{"formula": "ZrMo7", "sg": "P4/mmm", "xc": "DFT (PBEsol)", "shear modulus [GPa]": 106, "Young's modulus [GPa]": 279}